First-principles data

With r²SCAN+SOC, we obtain for n-type conduction in CaZrGeO5 [P-1, no. 2] a maximum power factor per unit relaxation time (PF/τ) at 300 K of 3.1 ×10¹⁰ W/(m K² s), a maximum power factor per unit relaxation time (PF/τ) at 600 K of 8.1 ×10¹⁰ W/(m K² s) and a maximum power factor per unit relaxation time (PF/τ) at 900 K of 14 ×10¹⁰ W/(m K² s). With r²SCAN+SOC, we obtain for holes in the valence band of Cs2(N3)Br [P4/mbm, no. 127] a maximum power factor per unit relaxation time (PF/τ) at 300 K of 6.7 ×10¹⁰ W/(m K² s), a maximum power factor per unit relaxation time (PF/τ) at 600 K of 11 ×10¹⁰ W/(m K² s) and a maximum power factor per unit relaxation time (PF/τ) at 900 K of 12 ×10¹⁰ W/(m K² s). Calculations on holes in the valence band of AgCuIn2Te2Se2 [C2, no. 5] with r²SCAN+SOC (remark: The undoped crystal's own electrons and holes change the coefficient by 10 μV/K or more up to 10¹⁸ per cm³ at 300 K, up to 10¹⁹ at 600 K and up to 10²⁰ at 900 K, and the second set's often at heavier doping and lower temperature too. Those values, of which some even have their sign reversed, hang on the gap, and on giving electrons and holes the same relaxation time. r2SCAN usually makes a gap too narrow. HSE06 gives these bands a gap of 0.65 eV) yield a maximum power factor per unit relaxation time (PF/τ) at 300 K of 6.0 ×10¹⁰ W/(m K² s), a maximum power factor per unit relaxation time (PF/τ) at 600 K of 23 ×10¹⁰ W/(m K² s) and a maximum power factor per unit relaxation time (PF/τ) at 900 K of 41 ×10¹⁰ W/(m K² s). With r²SCAN+SOC, we obtain for holes in the valence band of ThRhSb [F-43m, no. 216] (remark: The undoped crystal's own electrons and holes change the coefficient by 10 μV/K or more up to 10¹⁹ per cm³ at 900 K, and the second set's often at heavier doping and lower temperature too. Those values hang on the gap, and on giving electrons and holes the same relaxation time. HSE06 gives these bands a gap of 1.15 eV) a maximum power factor divided by relaxation time at 300 K with a Seebeck coefficient magnitude of at least 100 μV/K of 29 ×10¹⁰ W/(m K² s). With r²SCAN+SOC, we obtain for n-type conduction in rubidium disulfide [P-62m, no. 189] a maximum power factor divided by relaxation time at 300 K with a Seebeck coefficient magnitude of at least 100 μV/K of 5.7 ×10¹⁰ W/(m K² s) and a maximum power factor divided by relaxation time at 600 K with a Seebeck coefficient magnitude of at least 100 μV/K of 26 ×10¹⁰ W/(m K² s). With HSE06+SOC, we obtain for holes in BaHfSi3O9 [P-6c2] a maximum power factor per unit relaxation time (PF/τ) at 300 K of 12 ×10¹⁰ W/(m K² s), a maximum power factor per unit relaxation time (PF/τ) at 600 K of 24 ×10¹⁰ W/(m K² s) and a maximum power factor per unit relaxation time (PF/τ) at 900 K of 28 ×10¹⁰ W/(m K² s). Calculations on n-type conduction in Ag2TeS3 [Cc, no. 9] with HSE06+SOC yield a maximum power factor per unit relaxation time (PF/τ) at 300 K of 11 ×10¹⁰ W/(m K² s), a maximum power factor per unit relaxation time (PF/τ) at 600 K of 24 ×10¹⁰ W/(m K² s) and a maximum power factor per unit relaxation time (PF/τ) at 900 K of 30 ×10¹⁰ W/(m K² s). Calculations on holes in the valence band of Hg2CdSe2S [Cmc21, no. 36] with r²SCAN+SOC (remark: The undoped crystal's own electrons and holes change the coefficient by 10 μV/K or more up to 10¹⁹ per cm³ at 300 K, up to 10¹⁹ at 600 K and up to 10²⁰ at 900 K, and the second set's often at heavier doping and lower temperature too. Those values, of which some even have their sign reversed, hang on the gap, and on giving electrons and holes the same relaxation time. r2SCAN usually makes a gap too narrow. HSE06 gives these bands a gap of 0.54 eV) yield a maximum power factor divided by relaxation time at 300 K with a Seebeck coefficient magnitude of at least 100 μV/K of 5.7 ×10¹⁰ W/(m K² s) and a maximum power factor divided by relaxation time at 600 K with a Seebeck coefficient magnitude of at least 100 μV/K of 23 ×10¹⁰ W/(m K² s). With r²SCAN+SOC, we obtain for electrons in Na2Sn(OH)6 [R-3] a maximum power factor per unit relaxation time (PF/τ) at 300 K of 2.8 ×10¹⁰ W/(m K² s), a maximum power factor per unit relaxation time (PF/τ) at 600 K of 7.8 ×10¹⁰ W/(m K² s) and a maximum power factor per unit relaxation time (PF/τ) at 900 K of 14 ×10¹⁰ W/(m K² s). With HSE06+SOC, we obtain for n-type conduction in LaZnPO [P4/nmm, no. 129] a maximum power factor divided by relaxation time at 900 K with a Seebeck coefficient magnitude of at least 100 μV/K of 16 ×10¹⁰ W/(m K² s). Calculations on n-type conduction in grumiplucite (Bi2HgS4) with r²SCAN+SOC (remark: The undoped crystal's own electrons and holes change the coefficient by 10 μV/K or more up to 10¹⁸ per cm³ at 900 K, and the second set's often at heavier doping and lower temperature too. Those values hang on the gap, and on giving electrons and holes the same relaxation time. r2SCAN usually makes a gap too narrow. HSE06 gives these bands a gap of 1.35 eV) yield a maximum power factor divided by relaxation time at 300 K with a Seebeck coefficient magnitude of at least 100 μV/K of 2.5 ×10¹⁰ W/(m K² s). Calculations on holes in the valence band of Y2SiO4Se [Pbcm, no. 57] with r²SCAN+SOC yield a maximum power factor per unit relaxation time (PF/τ) at 300 K of 30 ×10¹⁰ W/(m K² s), a maximum power factor per unit relaxation time (PF/τ) at 600 K of 48 ×10¹⁰ W/(m K² s) and a maximum power factor per unit relaxation time (PF/τ) at 900 K of 59 ×10¹⁰ W/(m K² s). Calculations on n-type conduction in C18H24CdN10O6 [P-1, no. 2] with r²SCAN+SOC (remark: The electrons are so heavy that they may hop rather than move in bands, which the calculation assumes) yield a maximum power factor per unit relaxation time (PF/τ) at 300 K of 1.0 ×10¹⁰ W/(m K² s), a maximum power factor per unit relaxation time (PF/τ) at 600 K of 0.73 ×10¹⁰ W/(m K² s) and a maximum power factor per unit relaxation time (PF/τ) at 900 K of 0.52 ×10¹⁰ W/(m K² s). With r²SCAN+SOC, we obtain for n-type conduction in neighborite (sodium magnesium fluoride) a maximum power factor per unit relaxation time (PF/τ) at 300 K of 3.1 ×10¹⁰ W/(m K² s), a maximum power factor per unit relaxation time (PF/τ) at 600 K of 8.7 ×10¹⁰ W/(m K² s) and a maximum power factor per unit relaxation time (PF/τ) at 900 K of 16 ×10¹⁰ W/(m K² s). With r²SCAN+SOC, we obtain for electrons in orthorhombic SiS2 [Ibam] a maximum power factor per unit relaxation time (PF/τ) at 300 K of 7.7 ×10¹⁰ W/(m K² s), a maximum power factor per unit relaxation time (PF/τ) at 600 K of 19 ×10¹⁰ W/(m K² s) and a maximum power factor per unit relaxation time (PF/τ) at 900 K of 32 ×10¹⁰ W/(m K² s). Calculations on n-type conduction in rock salt silver bromide [Fm-3m, no. 225] with HSE06+SOC yield a maximum power factor per unit relaxation time (PF/τ) at 300 K of 1.9 ×10¹⁰ W/(m K² s), a maximum power factor per unit relaxation time (PF/τ) at 600 K of 5.4 ×10¹⁰ W/(m K² s) and a maximum power factor per unit relaxation time (PF/τ) at 900 K of 9.7 ×10¹⁰ W/(m K² s).